Calculated properties

Q: What does r2SCAN ΔSCF give for B on Si's site next to interstitial H in HfSiO4 (I41/amd) (charge 0, atom: B with 3 O at 1.39 to 1.41 Å, part of the defect) (remark: such values missed their lab check, which had only other elements)?
A: The B 1s XPS chemical shift vs. B on the Si site (q = -1) is 0.47 eV, the initial-state B 1s binding-energy shift with respect to the B_Si defect with charge -1 is 0.34 eV and the final-state component of the B 1s CLS (vs. B_Si with q = -1) is 0.13 eV.

Task: estimate the ωB97X-D3(BJ) result for the product complex of the gas-phase protolysis Pt(MeCp)(CH3)3 + HBr → Pt(CH3)3Br + MeCpH (singlet; MeCpH: 1-methylcyclopentadiene).
Answer: separation of the hydrogen and carbon atoms between which the reaction forms a bond 1.10 Å and MBO of the H–C bond that forms in the reaction 0.91

Task: estimate the DFT (r2SCAN) result for interstitial Ir in zinc-blende GaAs (F-43m) (in its lowest form at each charge) (remark: the spin is unsure).
Answer: V_rel (q = +1, EF = VBM) 20.2 Å3, relaxation volume for q = +1, EF at the CBM 37.9 Å3, lowest (most negative or least positive) strain derivative of the formation energy among defect orientations, (001) biaxial tension, charge state +1, Fermi level at the valence band maximum -132 meV/%, maximum dE_f/dε over defect orientations for biaxial tensile strain in the (001) plane, q = +1, EF at the VBM -49 meV/%, lowest slope of formation energy vs. tensile strain among defect orientations, uniaxial stress along [110], charge +1, Fermi level at the valence band maximum -92 meV/% and max ∂E_form/∂ε for [110] uniaxial stress, tension positive, maximum taken over orientations, charge state q = +1, εF = VBM 6 meV/%

Task: estimate the r2SCAN+rVV10 result for the reaction Ti-O + CH3OH → Ti-OCH3 + H-O of one molecule with one Ti-O bond in non-crystalline TiO2 (product of attack at the Ti of one TiO6 unit, on a typical 1.95 Å bond whose leaving O was shared by 3 Ti at 107° and 135° to it) (remark: a learned potential made the glass; other bonds change too; the attacked bond doesn't fully break).
Answer: Bader charge on the attacked Ti atom 2.32 e, partial charge (Bader) on the leaving O -1.29 e, net Bader charge on the reacting molecule's O -1.19 e and partial charge (Bader) on the transferred H 0.67 e

Q: What does PBEsol on r2SCAN geometries give for one impact of a neutral 50 eV Ar atom on Mo(110) surface with θ_O = 0.5 ML in threefold hollow sites and (2×1) order (incident at 75° from the normal, on a line that passes 1.77 Å from O 1.1 Å above the top and 0.94 Å from O 1.1 Å above the top, slab at 0 K, at the moment of the greatest force on the projectile) (remark: not checked against measurements; one trajectory, not a mean)?
A: The potential energy referenced to the undisturbed surface and a distant projectile is 4.56 eV.

Task: estimate the LAK on r2SCAN geometries result for a Zn atom (bonded to 3 O and 1 H; to 4 O without the defect; 1.66 Å from the defect) at an O vacancy with one H 3.4 Å away (charge -1; as H on metal; the missing O was bonded to 4 Zn; the metals nearest to the vacant site are In at 1.8 Å, Zn at 1.9 Å, Zn at 1.9 Å, Zn at 2.7 Å and Zn at 3.1 Å) in a-InZnO (In:Zn = 1:3) (remark: such values missed their lab check; a learned potential made the glass; it may ionize in a larger cell; metals trap two of the electrons, and in HSE06 such forms are almost never as stable as charge +1).
Answer: QCC C_Q for Zn-67 16.1 MHz

Q: What does r2SCAN on HSE06 geometries give for Be on Ga's site next to Si on Ga's site in beta-Ga2O3 (C2/m) (charge +1, spin 1/2, on the Ga site with 4 O at a mean 1.84 Å and the Ga site with 4 O at a mean 1.84 Å, about Cs symmetry, nucleus: O with 1 Be at 1.60 Å and 2 Ga at 1.83 to 1.93 Å, 2.7 Å from the atom with the most spin, mean of 2 alike)?
A: The e²qQ/h for ¹⁷O is 5.06 MHz and the spin density integrated over the atom's Voronoi cell is 0.041 electrons.

Task: estimate the optB88-vdW//rev-vdW-DF2 result for the surface step CH2CCHCC* → CH2CCH* + C2* on aluminum/copper-terminated η2-CuAl(001), cell axes b < c < a (remark: not checked against measurements).
Answer: reaction energy for separately adsorbed reactants and products 0.76 eV

Q: What does DD-PBE0 on HSE06 geometries give for a pair made of an O-for-N substitution and a Mn-for-Ga substitution in GaN (charge +1, spin 2, about Cs symmetry, nucleus: Mn with 3 N at 1.93 to 1.94 Å and 1 O at 2.15 Å, part of the defect and with the most spin) (remark: not checked against measurements)?
A: The ⁵⁵Mn quadrupole coupling constant CQ is 66.6 MHz.

Task: estimate the ωB97M-V//ωB97X-D3(BJ) result for gaseous Co(EtCp)F⁺ (cation of: (ethylcyclopentadienyl)fluorocobalt) (remark: a ground state's spin is unsure; spin-contaminated).
Answer: multiplicity of the most stable spin state 3

Task: estimate the DFT (r2SCAN) result for interstitial O near the interface of amorphous HfO2 on amorphous In2O3 (2.5 Å into the amorphous HfO2 from interface 1, bonded to 2 Hf + 1 O at charge +2, bonded to 3 Hf at charge -2, Fermi level at the VBM of amorphous In2O3, against O2 molecules) (remark: one site in one model; not checked against measurements).
Answer: ΔEf, charge state +1 0.60 eV and ΔEf, charge state 0 0.71 eV

Task: estimate the HSE06 on r2SCAN+rVV10 geometries result for layered hexagonal AlN alloyed with Zn and Si (16.7% and 16.7% of the cation sublattice, respectively), flat layers imposed (in-plane lattice fixed to that of wurtzite (0001) at +1% biaxial strain, one Al32Zn8Si8N48 special quasirandom structure) (remark: not checked against measurements).
Answer: VBM relative to the wurtzite film's VBM (anion-aligned) 0.65 eV and conduction band minimum relative to that of the wurtzite film, aligned at the anions 0.59 eV

Q: What does hybrid DFT (HSE06) give for Cl on O's site in amorphous InGaZnO4 (cooled at 270 K/ps) (at an O site originally bonded to Ga at 1.90 Å, Ga at 2.04 Å, In at 2.12 Å, In at 2.30 Å) (remark: a learned potential made the glass; not checked against measurements; one site in one model; includes a lasting rearrangement of the glass)?
A: The Fermi level, counted upwards from the conduction band minimum, at which the ion takes two electrons and parts into a neutral O vacancy and a distant ion (charge +1) is 0.31 eV.

Task: estimate the r2SCAN + T-matrix and Boltzmann transport result for Cl on C's site in 4H-SiC (P63mc) (4H polytype, hexagonal (h) C site, neutral, 1 unpaired electron, 1e20 defects/cm³) (remark: this method missed its lab check; leaves out scattering by the defect's spin or reorientation).
Answer: average inverse phonon lifetime due to defects at 2 THz 0.19 ns⁻¹, average inverse phonon lifetime due to defects at 3 THz 1.2 ns⁻¹, average inverse phonon lifetime due to defects at 4 THz 5.4 ns⁻¹, average inverse phonon lifetime due to defects at 6 THz 110 ns⁻¹, average inverse phonon lifetime due to defects at 8 THz 170 ns⁻¹ and average inverse phonon lifetime due to defects at 12 THz 110 ns⁻¹

Q: What does r2SCAN+rVV10 give for a surface O atom (bonded to 2 Si, and to Sr of the adsorbate; 1.8 Å below the adsorbate-free surface's top heavy atom) beside reacted Sr(C5Me5)2 (split into C10H15Sr (on O) and C10H16 (with H from the slab, with no bond to the surface)) on OH-terminated α-cristobalite SiO2(101) bearing 4.9 single Si–OH groups per square nanometer (adsorbed at an areal density of 0.61/nm²) (remark: other products may be lower)?
A: The shortest O-Si bond distance is 1.63 Å, the longest O–Si bond is 1.64 Å and the d(O–Sr_ads) is 2.81 Å.

Q: What does DFT (r2SCAN) give for O on S's site at the Zn core of the 30° Shockley partial in ZnS (F-43m) (Burgers vector 1/6⟨112⟩, line along ⟨110⟩, glide plane (111), core structure: glide set, unreconstructed, one defect per 15.2 Å of line)?
A: The shortest interatomic distance to O at the core in charge state 0 is 1.93 Å, the net atomic charge of O at the dislocation core from Löwdin population analysis, charge state 0 is -1.25 e, the lowest-energy site to core center distance (q = 0) is 2.4 Å and the excess Voronoi volume of its most stable site in the clean dislocation core, for charge state 0 is -1.8 %.

Q: What does DFT (r2SCAN) give for layered hexagonal AlN alloyed with Ca and Zr (8.33% and 8.33% of the cation sublattice, respectively), flat layers imposed (in-plane lattice fixed to that of wurtzite (0001) at +1% biaxial strain, one Al40Ca4Zr4N48 special quasirandom structure) (remark: not checked against measurements)?
A: The energy relative to the wurtzite film is 303.9 meV per formula unit.

Q: What does rev-vdW-DF2 give for a parallel GaS bilayer in AbbA AbbA stacking (layers pressed together at 8 GPa, registry given from bottom to top, anions as capital letters) (remark: not checked against measurements)?
A: The energy (enthalpy) referenced to the AbbA BccB stacking is 401.14 meV per unit cell and the perpendicular distance between facing atomic planes of neighbouring layers is 3.114 Å.

Task: estimate the DFT (r2SCAN) result for interstitial Ru at the perfect 60° dislocation in Si (Fd-3m, No. 227) (Burgers vector 1/2⟨110⟩, line along ⟨110⟩, glide plane (111), core structure: glide set, with a 5/7 ring and its core atoms paired along the line, one defect per 15.4 Å of line) (remark: this method missed its lab check; the clean dislocation would itself be charged).
Answer: binding energy to the dislocation in charge state 0 (positive = attractive) 0.94 eV

Q: What does DFT (r2SCAN) give for As on Ga's site with added H near the interface of Al2O3 on As-terminated In0.5Ga0.5As(001) (5.5 Å deep in In0.5Ga0.5As, interface 1, top As-terminated In0.5Ga0.5As(001)/Al2O3 interface) (remark: one site in one model; one charge is only metastable; the same calculation in HSE06 missed its lab check)?
A: The thermodynamic charge transition level ε(0/-1) referenced to the In0.5Ga0.5As valence band maximum is 0.37 eV.

Task: estimate the optB88-vdW//rev-vdW-DF2 result for atomic O adsorbed on Rh(211) precovered with 1.7 (MeCp) per nm² (in-plane cell area 1.78 nm²) (remark: the same calculation in rev-vdW-DF2 missed its lab check on clean surfaces; the layer has a lower arrangement that the search missed; the clean surface's cell may differ in width).
Answer: shift in adsorption energy vs. the clean surface (positive if weaker) -0.02 eV

Task: estimate the r2SCAN on HSE06 geometries result for a pair made of a substitutional S impurity and a substitutional Mg impurity in diamond (C) (charge +1, spin 1/2, about C3v symmetry, nucleus: S with 3 C at 1.75 Å and 1 Mg at 2.16 Å, part of the defect, 2.52 Å from the atom with the most spin) (remark: the isotropic part lacks core polarization).
Answer: isotropic ³³S hyperfine constant 262 MHz and dipolar part T of the ³³S hyperfine tensor (A∥ = A_iso + 2T) 14.9 MHz

Task: estimate the DD-PBE0 on HSE06 geometries result for a pair made of an Y-for-Al substitution and a Si-for-Al substitution in α-Al2O3 (defect charge 0, electron spin 1/2, point symmetry ~C3) (remark: this charge is never the stable one).
Answer: total spin population on the Al atoms 0.02 electrons, total spin population on the O atoms 0.43 electrons, total spin population on the Si atoms 0.49 electrons and total spin population on the Y atoms 0.06 electrons

Task: estimate the r2SCAN+rVV10//rev-vdW-DF2 result for the reaction Si(CH3)(N(C(CH3)(NCH(CH3)2))(CH(CH3)2))* → SiN(C(CH3)(NCH(CH3)2))(CH(CH3)2)* + CH3* on Co(0001) (remark: not checked against measurements; its magnetic state may differ from rev-vdW-DF2's).
Answer: reaction energy for separately adsorbed reactants and products 0.07 eV